Calculated properties

compound	space group	case	experiment	method	remark	result
O at an interstitial site in amorphous In-Ga oxide (In:Ga = 2:1 at. ratio)	-	at a site where it rests at charge 0 as a peroxide ion, with O bonded to Ga at 1.90 Å, In at 2.28 Å, and O bonded to Ga at 1.89 Å, In at 2.48 Å	-	HSE06	a learned potential made the glass; not checked against measurements, and a related check on crystals missed; one site in one model	(2−/0) transition level above the valence band 1.73 eV
wurtzite gallium nitride	P6₃mc	ruthenium interstitial defect (Ruᵢ), net spin 1 μB at charge +1 and 0 μB at charge 0, in a metastable form at charge 0	-	DD-r2SCAN	one charge is never the lowest (negative U)	(0/1+) donor level above the valence band 3.52 eV; donor ionization energy (0/1+) 0.17 eV
extra Sb atom in organosilicate glass (SiCOH), CH₂ bridge fraction 25%	-	mean over cells' lowest sites	-	r²SCAN	not checked against measurements; the glass is a bond-switching model	(0/1+) donor level above the valence band 1.79 eV; acceptor ionization energy (1−/0) 4.10 eV
magnesium aluminate spinel	Fd-3m	arsenic interstitial defect (Asᵢ)	-	HSE06	a lower state may be missing; a charge may not be stable; the host's gap may be too narrow; this method missed its lab check	(2+/3+) triple donor level above the valence band 3.68 eV; (2+/3+) triple donor level below the conduction band 3.50 eV; (1+/2+) double donor level above the valence band 3.81 eV; (1+/2+) double donor level below the conduction band 3.38 eV; (0/1+) donor level above the valence band 4.01 eV; donor ionization energy (0/1+) 3.17 eV
ordered Ge₀.₂₅Si₀.₇₅	P-4m2	tungsten at the silicon position (WSi), an ordered alloy, on the 1c site with 4 Si neighbours at a mean 2.36 Å	-	r2SCAN with HSE06 band edges	spin-orbit coupling matters here, and is left out; less sure for a partly filled d or f shell; a charge may not be stable; this method missed its lab check	acceptor ionization energy (1−/0) 0.83 eV; (1−/0) acceptor level below the conduction band 0.09 eV
sinoite (disilicon dinitride oxide)	-	tin at the silicon position (SnSi)	-	DD-RSH-CAM	the host's gap may be too wide	(2−/0) transition level above the valence band 5.89 eV; (2−/0) transition level below the conduction band 2.22 eV
hafnium silicate (HfSiO₄)	I4₁/amd	molybdenum at the silicon position (MoSi)	-	DD-RSH-CAM	less sure for a partly filled d or f shell	(1+/2+) double donor level above the valence band 3.61 eV; (1+/2+) double donor level below the conduction band 5.26 eV; (0/1+) donor level above the valence band 4.41 eV; donor ionization energy (0/1+) 4.45 eV; acceptor ionization energy (1−/0) 6.03 eV; (1−/0) acceptor level below the conduction band 2.83 eV
W on S's site in free-standing monolayer 2H-MoS2	-	-	-	rev-vdW-DF2	such values missed their lab check	acceptor ionization energy (1−/0) 1.72 eV; (1−/0) acceptor level below the conduction band 0.01 eV; position of the 0/-1 defect transition level relative to E_vac -4.44 eV
4H-silicon carbide	-	iron at the silicon position (FeSi), in its lowest form at each charge	-	r²SCAN	not checked against measurements	acceptor ionization energy (1−/0) 0.90 eV; pressure dependence of the (0/-1) level above EV, d(ET − EV)/dP 9 meV/GPa; linear pressure coefficient of E_CBM − ε(0/-1) -7 meV/GPa
an extra Na atom in organosilicate glass (SiCOH) with one methyl group to each Si	-	mean over cells' lowest sites	-	PBEsol on r2SCAN geometries	not checked against measurements; the glass is a bond-switching model	(0/1+) donor level above the valence band 4.69 eV
C_Se in free-standing monolayer Janus 2H-WSSe	-	-	-	HSE06	such values missed their lab check	acceptor ionization energy (1−/0) 1.35 eV; (1−/0) acceptor level below the conduction band 0.89 eV; position of the 0/-1 defect transition level relative to E_vac -4.47 eV; (2−/1−) double acceptor level above the valence band 2.68 eV; (2−/1−) double acceptor level below the conduction band -0.44 eV; position of the -1/-2 defect transition level relative to E_vac -3.14 eV
O adatom on a freestanding BiOCl monolayer	-	-	-	r2SCAN+rVV10 with spin–orbit coupling	the same atoms are lower as another defect; a charge between them is left out, and may be lower; such values missed their lab check	(0/2+) transition level above the valence band 0.61 eV; (0/2+) transition level below the conduction band 2.24 eV; position of the +2/0 defect transition level relative to E_vac -7.13 eV
β-Ga2O3	C2/m	Fe on Ga's site, on the 4i site with 6 O neighbours at a mean 2.00 Å	-	HSE06	less sure for a partly filled d or f shell; a charge may not be stable; the carriers may be the host's own; the host's gap may be too narrow; this method missed its lab check	(1+/2+) double donor level above the valence band 0.25 eV; (1+/2+) double donor level below the conduction band 3.97 eV
diamond cubic silicon	-	substitutional silver (AgSi), in its lowest form at each charge	Si (Fd-3m): defect level above the valence band 0.38 eV (for Ag, donor, substitutional, activation energy)	HSE06	the spin is unsure	(0/1+) donor level above the valence band 0.30 eV; pressure dependence of the (+1/0) level above EV, d(ET − EV)/dP 0 meV/GPa; linear pressure coefficient of E_CBM − ε(+1/0) -17 meV/GPa
GaAl7N8	Cm	Si on Ga's site, an ordered alloy	-	DD-RSH-CAM + a hydrogenic model with r2SCAN's band mass	this method missed its lab check	(0/1+) donor level above the valence band 5.93 eV; donor ionization energy (0/1+) 0.06 eV
rock-salt magnesium oxide	-	zirconium at the magnesium position (ZrMg), in its lowest form at each charge	-	HSE06	not checked against measurements	(1+/2+) double donor level above the valence band 4.92 eV; pressure dependence of the (+2/+1) level above EV, d(ET − EV)/dP -6 meV/GPa; linear pressure coefficient of E_CBM − ε(+2/+1) 70 meV/GPa
extra La atom in amorphous sp²-bonded BN	-	mean over cells' lowest sites	-	PBEsol on r2SCAN geometries	not checked against measurements; the glass is a bond-switching model; a charge between them is left out, as it didn't stay on the guest	(1+/3+) transition level above the valence band 0.05 eV
wurtzite beryllium oxide	P6₃mc	sulfur at the oxygen position (SO)	-	HSE06	a charge may not be stable; the host's gap may be too narrow	(1+/2+) double donor level above the valence band 1.51 eV; (1+/2+) double donor level below the conduction band 8.06 eV; (0/1+) donor level above the valence band 1.54 eV; donor ionization energy (0/1+) 8.03 eV
substitutional nitrogen impurity (N_O) in an amorphous oxide of Ga and Zn in the atomic ratio 5:1	-	at an O site originally bonded to Ga at 1.83 Å, Ga at 1.86 Å, Ga at 1.93 Å	-	HSE06	a learned potential made the glass; not checked against measurements, and a related check on crystals missed; one site in one model; includes a lasting rearrangement of the glass	(1−/1+) transition level above the valence band 1.89 eV
an adatom of Au on free-standing monolayer SnSe (puckered)	-	-	-	r2SCAN+rVV10 with spin–orbit coupling	the same atoms are lower as another defect; an unsure charge correction; such values missed their lab check	(2−/1−) double acceptor level above the valence band 1.79 eV; (2−/1−) double acceptor level below the conduction band -0.48 eV; position of the -1/-2 defect transition level relative to E_vac -2.86 eV
Au on Pt's site beside a vacancy of Se in free-standing monolayer 1T-PtSe2	-	-	-	r2SCAN+rVV10 with spin–orbit coupling	such values missed their lab check	(0/1+) donor level above the valence band 0.13 eV; donor ionization energy (0/1+) 1.27 eV; position of the +1/0 defect transition level relative to E_vac -5.62 eV; acceptor ionization energy (1−/0) 0.97 eV; (1−/0) acceptor level below the conduction band 0.42 eV; position of the 0/-1 defect transition level relative to E_vac -4.78 eV
w-aluminum nitride	-	nitrogen vacancy neighboring gallium at the aluminum position (VN–GaAl), in its lowest form at each charge	-	HSE06	its two charges lie on unlike sites or axes; not checked against measurements	acceptor ionization energy (1−/0) 4.49 eV; pressure dependence of the (0/-1) level above EV, d(ET − EV)/dP 9 meV/GPa; linear pressure coefficient of E_CBM − ε(0/-1) 35 meV/GPa
baddeleyite-type hafnium oxide	-	chromium at the hafnium position (CrHf), in its lowest form at each charge	-	HSE06	not checked against measurements	(2−/1−) double acceptor level above the valence band 4.55 eV; pressure dependence of the (-1/-2) level above EV, d(ET − EV)/dP 40 meV/GPa; linear pressure coefficient of E_CBM − ε(-1/-2) -40 meV/GPa
rutile magnesium fluoride	P4₂/mnm	phosphorus interstitial defect (Pᵢ)	-	G₀W₀@r2SCAN + r2SCAN relaxation energies	a lower state may be missing; an unsure finite-size correction; a charge may not be stable; the host's gap may be too narrow; not converged with the cell's size; not checked against measurements	(3−/2−) triple acceptor level above the valence band 10.30 eV
amorphous Zr₂Al₂O₇ with one added Cu atom	-	mean over cells' lowest sites	-	PBEsol on r2SCAN geometries	not checked against measurements; a learned potential made the glass; charge or spin leaves the guest in some cells	(1−/1+) transition level above the valence band 2.98 eV
zinc-blende indium phosphide	F-43m	gallium at the phosphorus position (GaP), net spin 2 μB at charge 0 and 1 μB at charge -1	-	DD-r2SCAN	the spin is unsure	acceptor ionization energy (1−/0) 0.81 eV; (1−/0) acceptor level below the conduction band 0.67 eV
WO3	P21/c	interstitial Mg	-	DD-RSH-CAM	a lower state may be missing; a less sure level; this method missed its lab check	(1+/2+) double donor level above the valence band 3.45 eV; (1+/2+) double donor level below the conduction band 0.42 eV
single Al impurity atom in glassy SiOₓ with x = 1.75	-	mean over cells' lowest sites	-	r²SCAN	not checked against measurements; the glass is a bond-switching model	(1+/3+) transition level above the valence band 0.19 eV; (0/1+) donor level above the valence band 2.89 eV
vacancy of W beside O on Se's site in free-standing monolayer 2H-WSe2	-	-	-	dielectric-dependent range-separated hybrid r2SCAN	such values missed their lab check	(0/1+) donor level above the valence band 0.34 eV; donor ionization energy (0/1+) 2.24 eV; position of the +1/0 defect transition level relative to E_vac -5.43 eV; acceptor ionization energy (1−/0) 1.30 eV; (1−/0) acceptor level below the conduction band 1.28 eV; position of the 0/-1 defect transition level relative to E_vac -4.47 eV
hexagonal boron nitride	-	chromium at the boron position (CrB)	-	DD-RSH-CAM	less sure for a partly filled d or f shell; a charge may not be stable; this method missed its lab check	(2−/1−) double acceptor level above the valence band 6.52 eV; (2−/1−) double acceptor level below the conduction band 0.21 eV
ferroelectric lithium niobate	-	magnesium interstitial defect (Mgᵢ)	-	DD-RSH-CAM	a lower state may be missing; the guest may have taken a host atom's site; this method missed its lab check	(1+/2+) double donor level above the valence band 5.24 eV; (1+/2+) double donor level below the conduction band 1.05 eV
tetragonal perovskite lead titanate	-	tantalum at the titanium position (TaTi)	-	HSE06	spin-orbit coupling matters here, and is left out; less sure for a partly filled d or f shell; the host's gap is unsure; this method missed its lab check	(0/1+) donor level above the valence band 2.76 eV; donor ionization energy (0/1+) 0.39 eV